With PET-OMat-S (machine-learned potential), we obtain for corundum-type V₂O₃ [R3̄c, no. 167] (-1.2% biaxial strain in the (10-10) plane) (remark: without LO-TO splitting) a highest Γ-point phonon frequency of 666 cm-1.

Calculations on Pd1 Si2 [Pnnm, no. 58] with HSE06 (remark: without LO-TO splitting) yield a highest Γ-point phonon frequency of 447 cm-1.

Calculations on Ge1 Hf2 N1 [P6₃/mmc, no. 194] with r2SCAN (remark: without LO-TO splitting) yield a highest Γ-point phonon frequency of 526 cm-1.

Calculations on MgHgZnSe3 [P3m1] (-3% biaxial strain in the (11-20) plane, other dimensions held) with Hartree-Fock (remark: without LO-TO splitting) yield a highest Γ-point phonon frequency of 323 cm-1.